- Al diffusion along the (11$\bar{2}$3)[1$\bar{1}$00] symmetric tilt grain boundary in hcp Ru: DFT (PBEsol) (remark: the same calculation in r2SCAN missed its lab check) energy of substitutional Al above the most favourable Al configuration there 0.00 eV, ΔE(Al_Ru–V_Ru) vs. the lowest-energy Al configuration there 1.70 eV, relative stability of the Al interstitial/interstitialcy (energy above the lowest-energy Al state there) 1.76 eV